{"formula": "La4SeS3O4", "sg": "Cm", "xc": "HSE06@PBE", "calculated energy gap [eV]": 2.1}
{"formula": "mercury beryllium telluride Hg2BeTe3", "sg": "#139", "xc": "GGA-PBEsol", "formation enthalpy [eV/atom]": 0.1}
{"formula": "HfMnPt2 intermetallic", "sg": "#123", "xc": "GGA-PBEsol", "E_MCA/V (easy axis positive) [MJ/m³]": 4.806, "μ_orb of the most magnetic element [Bohr magnetons]": 0.012, "Poisson's ratio νH in the Hill approximation": 0.291, "longitudinal sound velocity vl (polycrystalline) [km/s]": 4.620, "polycrystalline shear wave velocity [km/s]": 2.506, "elastic Debye temperature θD [K]": 335.6}
{"formula": "SrGeH6", "sg": "#225", "xc": "GGA-PBEsol", "softest optical mode frequency at q = 0 (negative if unstable) [1/cm]": -220.1}
{"formula": "zinc cadmium telluride Zn2CdTe3", "sg": "#36", "xc": "HSE", "remark": "without LO-TO splitting", "ω_max(Γ) [1/cm]": 176}
{"formula": "TiNb3CN3", "sg": "#156", "case": "+1.6% biaxial strain in (0001), no Poisson relaxation", "xc": "r²SCAN", "average nearest-neighbor distance [angstrom]": 2.194, "shortest Ti–neighbor distance in the first coordination shell [angstrom]": 2.127, "distance from titanium to the furthest atom in its first coordination sphere [angstrom]": 2.304}
{"formula": "ZnAl2Se2S2", "sg": "#81", "xc": "PET-OMat-S (machine-learned potential)", "compression modulus [GPa]": 41}
{"formula": "Ag2Cu3In5 intermetallic", "sg": "#156", "case": "using the Ni2Cu3In5 cell parameters", "xc": "GGA-PBEsol", "average nearest-neighbor distance [angstrom]": 2.672, "mean distance d_avg of the 6 nearest atoms from the Ag site [angstrom]": 2.832}
{"formula": "Ti3IrCo2 intermetallic", "sg": "#164", "xc": "PBEsol+DMFT", "maximum dynamically screened moment of a d shell in the paramagnetic state [Bohr magnetons]": 0.784, "largest instantaneous d-shell magnetic moment [Bohr magnetons]": 1.619, "quasiparticle mass renormalisation": 1.861}
{"formula": "Hf2VS5Te", "sg": "P3m1", "xc": "PBEsol+SOC", "calculated energy gap [eV]": 0.0}
{"formula": "silver copper aluminum sulfide AgCuAl2S4", "sg": "#121", "xc": "PET-MAD-S 1.6 (machine-learned potential)", "polycrystalline shear modulus in the Voigt-Reuss-Hill approximation [GPa]": 26.71, "aggregate Young's modulus Y (VRH) [GPa]": 71.69, "stiffness matrix element C11 [GPa]": 96.26, "stiffness matrix element C12 [GPa]": 66.88, "stiffness matrix element C13 [GPa]": 63.03, "stiffness matrix element C33 [GPa]": 101.8}
{"formula": "Y2Cu4As5", "sg": "I4/mmm", "xc": "HISS", "electronic density of states near the Fermi level (within about 0.4 eV) [states/eV per atom]": 0.233}